a-HfO2 on a-InGa3Zn2O8, Ga vacancy with added 2 H (charge -1; 2.9 Å into the amorphous InGa3Zn2O8 from the interface; nearest its centre are H at 1.0 Å, H at 1.1 Å and O at 1.7 Å) in a stack | PBEsol on HSE06 geometries (remark: atoms' shifts narrowly missed their lab check; one small model of the interface; includes a wider rearrangement of the stack) | change in In 3d binding energy on introducing the defect (initial-state model, single atom, higher in value of 2 kinds of site 3.5 Å from the defect centre) -0.08 eV | initial-state Ga 2p XPS shift produced by the defect at a single atomic site 3.5 Å from its center 0.11 eV | initial-state O 1s XPS shift produced by the defect at a single atomic site 3.6 Å from its center 0.06 eV | initial-state Zn 2p XPS shift produced by the defect at a single atomic site 3.6 Å from its center -0.21 eV | initial-state O 1s XPS shift produced by the defect at a single atomic site 3.8 Å from its center 0.12 eV | initial-state O 1s XPS shift produced by the defect at a single atomic site 3.9 Å from its center -0.39 eV